According to r²SCAN, ZnCs2F5 [P4/mmm] (ε_biax = +1% in the (001) plane) has a min. optical phonon freq. at Γ (imag. as negative) of 56.06 cm-1.
At the HSE level, CoB (cobalt monoboride) [Pnma] (ε_biax = +0.8% in the (001) plane) (remark: without LO-TO splitting) shows a highest optical phonon frequency at Γ of 711 cm-1.
At the MACE-MPA-0 (machine-learned potential) level, InGa5P3Bi3 [P3m1] shows an elastic modulus C44 of 13.42 GPa, a Poisson's ratio from the Hill-averaged bulk and shear moduli of 0.355, a longitudinal sound speed in the polycrystalline material of 3.184 km/s, a transverse elastic wave velocity in the polycrystal of 1.508 km/s and an elastic Debye temperature θD of 166.9 K.
At the GGA-PBEsol level, A15 vanadium-gallium [Pm-3n] (constrained to the V3Al lattice) shows a density of states within about 0.2 eV of the Fermi energy of 1.851 states/eV per atom.
According to SevenNet-l3i5+D3(BJ) (machine-learned potential), TiSb2O6F2 [P-3] has a min. optical phonon freq. at Γ (imag. as negative) of 72.79 cm-1.
At the GGA-PBEsol level, La2Ag [P4/mmm] (remark: without LO-TO splitting) shows a highest optical phonon frequency at Γ of 103 cm-1.
At the GGA-PBEsol level, FeInSrF6 [P3m1] (constrained to the BaInFeF6 lattice) shows a maximum local spin moment of 3.986 μB.
At the HSE level, ZnHgCd2Se2S2 [Pmm2] shows a volume of 25.8 A^3/atom.
According to rVV10, SrRaSTe [R3m] has a conduction-band effective mass of 0.41 m₀.
According to r²SCAN+rVV10, ZrSeTe [C2/m] (under uniaxial strain of -0.8% in the [100] direction) has a volume of 28.4 A^3/atom.
According to GGA-PBEsol, Ta2Hf2GeSi [P4mm] (remark: without LO-TO splitting) has a highest optical phonon frequency at Γ of 382 cm-1.
According to LDA, Sn4GeSe5 [R-3m] has a ΔHf of -0.41 eV atom⁻¹.
According to GGA-PBEsol, Au4V [I4/mmm] has a bulk modulus B0 of 182 GPa.
At the r²SCAN level, ZnSe (zinc selenide) [Fm-3m] (+3% biaxial strain in (001), no Poisson relaxation) shows a min. optical phonon freq. at Γ (imag. as negative) of -78.50 cm-1.
At the r²SCAN level, Ga2Au5Ag [I4/mmm] shows a volume of 17.2 A^3/atom.
At the HSE level, HfIr2Ga [I4/mmm] (-0.8% biaxial strain in the (001) plane) shows a min. optical phonon freq. at Γ (imag. as negative) of 127.6 cm-1.